First-principles data

HSE06 predicts that MgCdZnS3 [P1] (on the lattice of MgCdZnSe3) has a calculated minimum direct band gap of 2.722 eV.
PBEsol predicts that WPtRh [P4/nmm] has a N(E) within ~0.2 eV of EF of 1.123 states/eV per atom, a VRH shear modulus G of 119.1 GPa, a Young's modulus (Voigt–Reuss–Hill average) of 314.5 GPa, a C11 of 532.7 GPa, a C12 of 127.7 GPa and a C13 of 213.5 GPa.
HSE12 predicts that V6PtNi [Pm-3] has a V/N of 13 Å3/atom.
r2SCAN+D3(BJ) gives Na₂GaAlO₄ [I4̄] a ΔEf of -2.5 eV per atom.
HSE12 gives YInCO [R3̄m] a V/N of 15 Å3/atom.
PBEsol gives SnCu [P6/mmm] (remark: without LO-TO splitting) a top zone-centre optical mode of 201 1/cm.
LAK gives Al₃BN₄ [P4̄3m] a V/N of 9 Å3/atom.
rev-vdW-DF2 gives Ru₂AgGa₄ [I4/mmm] (remark: doubtful: it includes the strain energy of another functional's geometry) a ΔEf of -0.1 eV per atom.